First-principles data

r²SCAN+rVV10 predicts that a short-circuited W(110)/HfO2(001)/W(110) capacitor with a polar Pca2_1 film (8 cation planes thick, bcc W strained to fit the film, abrupt single-domain model, polarization counted from cubic fluorite, with 1/2 H added for each outermost cation at its top interface, polarized toward the top interface) (remark: not checked against measurements) has an out-of-plane polarisation at the film centre normalised to the bulk value of 104 %.

r²SCAN+rVV10 predicts that a shorted capacitor of polar (Pca21) Hf0.5Zr0.5O2 (111) between Ir(111) electrodes (6 cation planes thick, ordered alloy, fcc Ir strained to fit the film, abrupt single-domain model, polarization counted from cubic fluorite, with 1/2 H added for each outermost cation at its top interface, polarized away from the top interface) (remark: not checked against measurements) has an out-of-plane polarisation at the film centre normalised to the bulk value of 103 %.

r²SCAN+rVV10 predicts that a shorted capacitor of polar (Pca21) Hf0.5Zr0.5O2 (001) between Mo(110) electrodes (8 cation planes thick, ordered alloy, bcc Mo strained to fit the film, abrupt single-domain model, polarization counted from cubic fluorite, with Sc in place of all the outermost cations and 1/2 O removed for each outermost cation at its top interface, polarized toward the top interface) (remark: not checked against measurements; the film became distorted at an interface) has an out-of-plane polarisation at the film centre normalised to the bulk value of 86 %.

r²SCAN+rVV10 gives an orthorhombic (Pca2_1) Hf0.5Zr0.5O2(001) ferroelectric capacitor with O-terminated RuO2(100) electrodes at zero bias (8 cation planes thick, ordered alloy, rutile RuO2 strained to fit the film, abrupt single-domain model, polarization counted from cubic fluorite, with 1/2 O added and 1/2 H added for each outermost cation at its top interface, polarized away from the top interface) (remark: not checked against measurements; the film became distorted at an interface) an out-of-plane polarisation at the film centre normalised to the bulk value of 60 %.